Calculated properties

With r2SCAN meta-GGA, we obtain for a (010)-oriented surface of Ca₅ZnO₆ in C2/m (14.9 Å film) an electron affinity of 1.1 eV.
Calculations on a (110)-oriented surface of ScInZnSe₃ in Cmcm (11.2 Å film) with optPBE-vdW yield an electron affinity of 3.7 eV.